With r2SCAN, we obtain for the Y4MgZn3 (011) surface (Pmmm, #47) (terminated by Mg (out of YMg), with YZn beneath) a work function of 3.47 eV.

Calculations on the Ag2SnSe3 (010) surface (Imm2, #44) (AgSe-terminated, with SnSe beneath) with r2SCAN+rVV10 yield a work function of 5.11 eV.

Calculations on the Mg4P6ON12 (211) surface (I-43m, #217) (terminated by a half-occupied layer of N, with N beneath) with r2SCAN yield a work function of 5.75 eV.

With r2SCAN, we obtain for the (100) surface of LaAg2In (Fm-3m) (ending in 2 Ag over LaIn) a work function of 4.05 eV.

With r2SCAN, we obtain for the (10-10) surface of Hf6NiSb2 (P-62m) (ending in Hf over Sb) a work function of 4.10 eV.

Calculations on the ZnFeIrO6 (0001) surface (P-31c, #163) (Zn-terminated, with 3 O beneath) with r2SCAN yield a work function of 5.07 eV.

With r2SCAN, we obtain for the LaNi2Al3 (100) surface (Cmcm, #63) (LaAl-terminated, with NiAl beneath) a work function of 3.26 eV.

Calculations on the TiTaGeC (0001) surface (P63mc, #186) (Ge-terminated, with Ta beneath) with r2SCAN yield a work function of 5.49 eV.

With r2SCAN, we obtain for the FeAl (001) surface (P4/mmm, #123) (Al-terminated, with Fe beneath) a work function of 3.44 eV.

Calculations on the (001) surface of Ni2CuZn3 (P4/mmm) (ending in Zn over Ni, Zn and Ni) with r2SCAN yield a work function of 3.89 eV.

With r2SCAN, we obtain for the cubic Laves phase LaPt2 (110) surface (terminated by a half-occupied layer of LaPt, with Pt beneath) a work function of 2.93 eV.

Calculations on the VCrMnAl (111) surface (F-43m, #216) (Cr-terminated, with Al beneath) with r2SCAN yield a work function of 3.34 eV.